{"compound": "amorphous In-Ga-Zn-O (In:Ga:Zn = 1:3:2)", "system": "O atom (bonded to 1 In, 1 Ga and 1 Zn; 3.77 Å from the defect) at an O vacancy with one H 3.6 Å away (charge -1; as H on metal; the missing O was bonded to 1 Ga and 3 Zn; the metals nearest to the vacant site are Zn at 1.2 Å, Ga at 1.6 Å, Zn at 2.4 Å, Ga at 3.0 Å and Ga at 3.5 Å)", "method": "HSE06 on r2SCAN geometries", "remark": "such values missed their lab check; a learned potential made the glass; metals trap two of the electrons, and in HSE06 such forms are almost never as stable as charge +1", "¹⁷O QCC (C_Q) [MHz]": 4.57}
{"compound": "amorphous Ga₂O₃", "system": "O atom (bonded to 3 Ga; 3.69 Å from the defect) at interstitial H (charge -1; as a hydroxyl; nearest metals Ga at 2.4 Å, Ga at 2.6 Å, Ga at 2.6 Å, Ga at 2.7 Å and Ga at 2.8 Å)", "method": "LAK on r2SCAN geometries", "remark": "such values missed their lab check; a learned potential made the glass; metals trap two of the electrons; includes a lasting rearrangement of the glass", "¹⁷O QCC (C_Q) [MHz]": 5.23}